compound; case; theory; remark; electronic free energy relative to AbBcBbA BcCaCcB stacking with 3×10¹³ holes per cm² [meV per unit cell]; electronic free energy relative to AbBcBbA BcCaCcB stacking with 1×10¹³ holes per cm² [meV per unit cell]; electronic free energy relative to AbBcBbA BcCaCcB stacking with 0.3×10¹³ holes per cm² [meV per unit cell]; electronic free energy relative to AbBcBbA BcCaCcB stacking with no carriers [meV per unit cell]; electronic free energy relative to AbBcBbA BcCaCcB stacking with 0.3×10¹³ electrons per cm² [meV per unit cell]; electronic free energy relative to AbBcBbA BcCaCcB stacking with 1×10¹³ electrons per cm² [meV per unit cell]
parallel bilayer of WSi2N4 midway between AbBcBbA BcCaCcB and AbBcBbA CaAbAaC stacking; stacking order: bottom → top, anions: uppercase, doping: symmetric dual gate, carrier temperature: 300 K, geometry: fixed; r2SCAN+rVV10; not checked against measurements; 12.81; 12.84; 12.78; 12.71; 12.78; 12.81